* an isolated pair of neutral Rb and W atoms, lowest electronic state found: scalar-relativistic r2SCAN E_HOMO at R = 0.35 Å -2.56 eV, E_HOMO at R = 0.4 Å -3.97 eV, E_HOMO at R = 0.45 Å -4.85 eV, E_HOMO at R = 0.5 Å -4.92 eV, E_HOMO at R = 0.6 Å -4.83 eV, E_HOMO at R = 0.7 Å -4.73 eV
* pentatitanium trisilicide (space group P6_3/mcm), Ti on the Si site (TiSi): r2SCAN + dilute-defect thermodynamics with r2SCAN vibrations (remark: not checked against measurements; uses lower magnetic states in which it wasn't relaxed) lg cd at thermal equilibrium, 400 °C, stoichiometric material, cd per lattice site -11.9, log10 of the equilibrium defect concentration per lattice site at 400 °C with 0.2 at.% excess Si -26.6, log10 of the equilibrium defect concentration per lattice site at 400 °C with 0.2 at.% excess Ti -2.7
* dissociation of Al(CH3CH(CH3)O)Cl2* into Al(CH3CH(CH3)O)Cl* and Cl* on Al-terminated γ-TiAl(110): rev-vdW-DF2 Al–Cl distance in the transition state, breaking bond 3.16 Å, ν_imag of the transition state (magnitude, slab frozen) 64 cm-1, net QTAIM charge on the adsorbate in the transition state -1.46 e, change in forward activation energy on including zero-point energy -0.01 eV
* rutile germanium(IV) oxide (space group P4_2/mnm), Sb replacing Ge (SbGe), q = +1, defect density 1×10²⁰ cm⁻³, without phonon-carrier scattering: HSE06 (partly with r2SCAN force constants) + T-matrix and Boltzmann transport (remark: the same calculation in r2SCAN missed its lab check on dopants that give free carriers; the defect's scattering is probably a little low) lattice thermal conductivity perpendicular to the c axis at 300 K 39.7 W/m-K, phonon thermal conductivity parallel to the c-axis at T = 300 K 64.8 W/m-K
* ferroelectric o-phase (Pca21) Hf0.5Zr0.5O2 (001) layer between two grounded Ir (110) contacts, 8 cation planes thick, ordered alloy, fcc Ir strained to fit the film, abrupt single-domain model, polarization counted from cubic fluorite, at the interface that the polarization points toward: r2SCAN+rVV10 (remark: not checked against measurements) O(film)–Ir(electrode) contacts per unit interface area 7.6 per nm², shortest contact distance between film O and electrode Ir atoms 2.09 Å, mean separation of film O and electrode Ir atoms in contact across the interface 2.14 Å, Zr(film)–Ir(electrode) contacts per unit interface area 12.6 per nm², shortest contact distance between film Zr and electrode Ir atoms 2.63 Å, mean separation of film Zr and electrode Ir atoms in contact across the interface 3.12 Å
* interstitially incorporated Ta in amorphous Ti42C17N41, relaxed from the largest voids, site-averaged: PBEsol on r2SCAN geometries (remark: not checked against measurements; a learned potential made the glass) solution energy relative to bulk Ta -0.83 eV
* graphite(0001), one impact of a neutral 5 eV Ar atom, incident at 45° from the normal, on a line that passes 1.42 Å from C at the top and 0.43 Å from C at the top, slab at 0 K: r2SCAN molecular dynamics (remark: not checked against measurements; one trajectory, not a mean) number of substrate bonds left broken 0.00
* La-doped wurtzite Al0.67Sc0.33N with La on 16.7% of cation sites, (0001) epitaxial film, 0% biaxial strain, alloy modeled by one Al24Sc16La8N48 SQS: r2SCAN+rVV10 (remark: this method missed its lab check) thickness-extensional coupling factor squared, k_t² 13.0 %
* Cu2O(100) with 5.6 bridging OH/nm² (model of native copper oxide), reaction O-[C6H11]* + Hf(NMe2)4 → O-Hf(NMe2)3* + [C6H11]NMe2 (Hf(NMe2)4 = tetrakis(dimethylamido)hafnium) at a full inhibitor layer of 3-hexyne (bound by hexyne + H* → C6H11*; 2.8 per nm²), 1.43 nm² of surface per supercell: rev-vdW-DF2//r2SCAN+rVV10 (remark: not checked against measurements) energy change of reaction from isolated reactants to adsorbed products 2.56 eV, overall energy change of reaction from isolated reactants to isolated products -0.40 eV
* the Σ25 (430)[001] symmetric tilt grain boundary in rock-salt MgO: DFT (r2SCAN) (remark: not checked against measurements; the work of separation may be too high; may not be converged; may depend on the cell's size) ideal work of separation 1.72 J m⁻²
* gas-phase dissociation Fe(dmbd) → Fe + dmbd, dmbd: 2,3-dimethylbutadiene: ωB97M-V//ωB97X-D3(BJ) (remark: not checked against measurements) bond dissociation energy D_0 0.66 eV
* Ru(0001), with a quarter layer of O in hcp hollows (2×2), C atom (bonded to 3 H and C; 4.5 Å above the adsorbate-free surface's top heavy atom) of intact adsorbed acetylacetone (enol), coverage 0.99 per nm²: PBEsol ΔSCF on r2SCAN+rVV10 geometries (remark: its lab check passed, but had no case like this; the hole is probably overscreened in this small cell; a charge-transfer final state, so the main line may lie higher) C 1s binding energy (referenced to the Fermi level, calibrated to one measured line) 285.88 eV
* H⁻ + SnBr2⁺ ion-pair channel of gas-phase SnHBr2 under electron impact: ωB97M-V//ωB97X-D3(BJ) (remark: not checked against measurements) thermochemical reaction threshold ΔE(0 K) 9.84 eV
* Si at the coincidence interface between Rh(111) and bilayer graphene, solute coverage of one atom per 0.81 nm², surface unit cells matched 13:16, relative rotation 13.9°, -1.6% and -1.6% strain on graphene: RPBE+D4 (remark: the same calculation in r2SCAN missed its lab check; an idealized interface, with no sites tried inside the graphene) effect of solute on work of separation, per solute atom, Rice-Wang (positive = cohesion-enhancing, negative = embrittling), Rh-side fracture surface carrying the solute -0.13 eV
* SiH3Cl adsorbate on TiN(111) capped with a saturated NH layer in place of the next N layer, intact molecule, surface coverage 1.08 nm^-2: r2SCAN+rVV10 (remark: not checked against measurements; an idealized termination) adsorption energy (negative if bound) -0.29 eV
* *CH3C(CH2)CH3 → *CH3C(CH)CH3 + *H over Mo(110): RPBE//rev-vdW-DF2 intrinsic activation energy of the surface step, from the adsorbed reactant 0.53 eV, transition-state energy referenced to the vapor-phase reactant 0.15 eV